DFT results

According to GGA-PBEsol, TlMnAsI₆ (space group P312) has a unit-cell parameter a of 7.312 Å, a unit-cell parameter c of 7.434 Å, a density of 5.285 g cm⁻³, a mean nearest-neighbour (NN) spacing of 2.901 Å and a shortest nearest-neighbor distance of 2.837 Å.
At the HSE level, a Ba_La center in LaScGeO₅ (space group C2/c) (site fraction 1/4) shows a unit-cell parameter a of 6.921 Å, a b-axis length of 9.355 Å, a unit-cell parameter c of 7.446 Å, an average bond length at the dopant site (7 nearest neighbors) of 2.748 Å and a ΔV_atom/V_atom of 3.018 %.
According to HSE, Ga2S2Se (space group I41md) has a unit-cell parameter a of 6.915 Å, a unit-cell parameter c of 10.54 Å, a density of 3.722 g cm⁻³, a mean nearest-neighbour (NN) spacing of 2.304 Å and a mean Se–neighbor distance (2 nearest neighbors) of 2.350 Å.
At the r²SCAN level, a Na_Cd center in stannite Cu₂CdSnTe₄ (site fraction 1/4) shows a unit-cell parameter a of 6.256 Å, a unit-cell parameter c of 12.43 Å, an average bond length at the dopant site (4 nearest neighbors) of 2.929 Å and a ΔV_atom/V_atom of 0.555 %.
At the HSE level, Ba₂HgO₂Br₂ (space group C2/m) shows a unit-cell parameter a of 12.19 Å, a b-axis length of 4.296 Å and a unit-cell parameter c of 8.414 Å.
According to r²SCAN, Cu₁₁Sb₃ (space group Pm) has a unit-cell parameter a of 4.866 Å, a b-axis length of 4.212 Å and a unit-cell parameter c of 9.876 Å.
According to r²SCAN, Cd₄Zn₂S₅Te (space group P3m1) has a unit-cell parameter a of 4.128 Å and a unit-cell parameter c of 20.24 Å.
According to r²SCAN, a N_O center (site 3 of 3) in LaLuSc₂O₆ (space group Imm2) (site fraction 1/18) has a unit-cell parameter a of 5.649 Å, a b-axis length of 8.146 Å, a unit-cell parameter c of 5.581 Å, an average bond length at the dopant site (3 nearest neighbors) of 2.207 Å and a ΔV_atom/V_atom of 0.495 %.
According to r²SCAN, NaCl-type InP has a unit-cell parameter a of 5.494 Å.
At the r²SCAN level, K2PdO2 (space group Cmc21) shows a unit-cell parameter a of 3.134 Å, a b-axis length of 11.04 Å and a unit-cell parameter c of 9.541 Å.
According to r2SCAN+D3(BJ), a Ge_Se center in 2H-NbSe₂ (site fraction 1/16) has a unit-cell parameter a of 3.432 Å, a unit-cell parameter c of 12.80 Å, an average bond length at the dopant site (3 nearest neighbors) of 2.550 Å and a ΔV_atom/V_atom of -2.210 %.
According to r²SCAN, Tl₂CrF₆ (space group P3̄m1) has a unit-cell parameter a of 5.789 Å, a unit-cell parameter c of 4.776 Å, a density of 6.884 g cm⁻³, a mean nearest-neighbour (NN) spacing of 2.079 Å and a shortest nearest-neighbor distance of 1.837 Å.
At the r²SCAN level, a Cu_Mg center in MgSc₂SnO₆ (space group R3) (site fraction 1/4) shows a unit-cell parameter a of 5.294 Å, a unit-cell parameter c of 14.22 Å, an average bond length at the dopant site (6 nearest neighbors) of 2.141 Å and a ΔV_atom/V_atom of 0.078 %.
According to r²SCAN, Pt2Cu5 (space group C2/c) has a unit-cell parameter a of 11.67 Å, a b-axis length of 4.458 Å, a unit-cell parameter c of 6.843 Å, a density of 13.22 g cm⁻³, a mean nearest-neighbour (NN) spacing of 2.551 Å and a lattice angle β of the conventional cell of 92.91 degrees.
According to GGA-PBEsol, an Al_Si center in ordered Si₀.₅Ge₀.₅O₂ (space group Cmmm) (site fraction 1/4) has a unit-cell parameter a of 6.144 Å, a b-axis length of 6.150 Å, a unit-cell parameter c of 2.814 Å, an average bond length at the dopant site (6 nearest neighbors) of 1.887 Å and a ΔV_atom/V_atom of 1.853 %.
At the r²SCAN level, a B_Ge center in argutite (GeO₂) (with 12.5% boron) shows a unit-cell parameter a of 4.452 Å, a unit-cell parameter c of 2.823 Å, an average bond length at the dopant site (6 nearest neighbors) of 1.983 Å and a ΔV_atom/V_atom of 0.239 %.